{"compound": "tetragonal CaLaMg(1 0 1) surface", "space_group": "P4/nmm", "system": "terminated by 2 Mg over CaLa", "method": "r2SCAN meta-GGA", "work function [eV]": 3.30}
{"compound": "cubic ZrRu3C(1 1 0) surface", "space_group": "Pm-3m", "system": "terminated by ZrRuC over 2 Ru", "method": "r2SCAN meta-GGA", "work function [eV]": 3.70}
{"compound": "tetragonal Y3Co4B4N3(0 0 1) surface", "space_group": "I4/mmm", "system": "terminated by N over Y", "method": "r2SCAN meta-GGA", "work function [eV]": 2.38}
{"compound": "tetragonal LaPdSb2(1 0 0) surface", "space_group": "P4/nmm", "system": "terminated by LaPdSb2 over LaPdSb2", "method": "r2SCAN+rVV10", "work function [eV]": 3.84}
{"compound": "rhombohedral Sc3HfAl8(10-11) surface", "space_group": "R3m", "system": "terminated by Al over Sc, 3 Al and Hf", "method": "r2SCAN meta-GGA", "work function [eV]": 3.97}
{"compound": "orthorhombic VNiSi(1 0 0) surface", "space_group": "Pnma", "system": "terminated by V over Ni", "method": "r2SCAN meta-GGA", "work function [eV]": 3.66}
{"compound": "Ba2AgAu4Sb3", "space_group": "P-4m2", "system": "(100) surface, ending in BaAgAu2Sb over BaAu2Sb2", "method": "r2SCAN+rVV10", "work function [eV]": 3.69}
{"compound": "rhombohedral Pd3Se2(01-12) surface", "space_group": "R32", "system": "terminated by a half-occupied layer of Se over Pd", "method": "r2SCAN meta-GGA", "work function [eV]": 5.11}
{"compound": "orthorhombic NbRh2(0 1 0) surface", "space_group": "Cmmm", "system": "terminated by a half-occupied layer of Rh over Nb", "method": "r2SCAN meta-GGA", "work function [eV]": 4.18}
{"compound": "MgTiZn2", "space_group": "P4/mmm", "system": "(001) surface, ending in MgTi over 2 Zn", "method": "r2SCAN meta-GGA", "work function [eV]": 3.53}
{"compound": "orthorhombic Sr3Rh8B6(1 1 1) surface", "space_group": "Fmmm", "system": "terminated by a half-occupied layer of Rh over B and Sr", "method": "r2SCAN meta-GGA", "work function [eV]": 3.45}
{"compound": "CdSiAs2", "space_group": "P-4m2", "system": "(100) surface, ending in half a plane of SiAs over CdAs", "method": "r2SCAN meta-GGA", "work function [eV]": 4.52}